{"compound": "oxygen vacancy with incorporated hydrogen near the interface between amorphous SiO2 and the amorphous InGaZnO4 beneath it", "system": "1.3 Å into the amorphous InGaZnO4 from interface 1", "method": "r2SCAN", "remark": "one site in one model; a lower structure may be missing; the passivant doesn't stay bonded at the defect; includes a wider rearrangement of the stack; not checked against measurements", "H binding energy at fixed charge state q = +2 (free-atom reference, positive = bound) [eV]": 1.85, "energy gain on capture of a free H atom (positive if bound), Fermi level at the a-InGaZnO4 valence band maximum [eV]": 4.68, "binding energy of H relative to a free H atom (positive if bound), Fermi level at midgap of amorphous InGaZnO4 [eV]": 3.92, "E_b(H) at E_F = E_C of a-InGaZnO4 (vs. free H atom, E_b > 0 means bound) [eV]": 3.17}
{"compound": "an O vacancy with added H near the interface of amorphous Al2O3 on amorphous InGa3Zn2O8", "system": "5.2 Å into the amorphous Al2O3 from interface 1", "method": "HSE06", "remark": "one site in one model; a lower structure may be missing; the passivant doesn't stay bonded at the defect; not checked against measurements", "H binding energy at fixed charge state q = +2 (free-atom reference, positive = bound) [eV]": 1.40, "energy gain on capture of a free H atom (positive if bound), Fermi level at the a-InGa3Zn2O8 valence band maximum [eV]": 5.41, "binding energy of H relative to a free H atom (positive if bound), Fermi level at midgap of amorphous InGa3Zn2O8 [eV]": 3.98}
{"compound": "a Si dangling bond (backed by three C) with added H near the interface of nitrided SiO2 on the polar faces of 4H-SiC", "system": "0.7 Å into the 4H-SiC from interface 1, the Si face, (0001), of 4H-SiC against nitrided SiO2", "method": "r2SCAN", "remark": "one site in one model; a lower structure may be missing; the same calculation in HSE06 missed its lab check", "H binding energy at fixed charge state q = 0 (free-atom reference, positive = bound) [eV]": 3.89, "H binding energy E_b (vs. free atom, positive = bound, E_F at the 4H-SiC VBM) [eV]": 2.82, "energy released on binding a free H atom with the Fermi level in the middle of the 4H-SiC band gap [eV]": 3.89, "energy cost of removing the bound H as a free atom with E_F at the conduction band edge of 4H-SiC [eV]": 3.73}
{"compound": "an O vacancy with added H near the interface of amorphous HfO2 on amorphous InGa3Zn2O8", "system": "0.7 Å into the amorphous InGa3Zn2O8 from interface 1", "method": "HISS", "remark": "one site in one model; includes a wider rearrangement of the stack; the passivant doesn't stay bonded at the defect; not checked against measurements", "H binding energy at fixed charge state q = +1 (free-atom reference, positive = bound) [eV]": 3.51}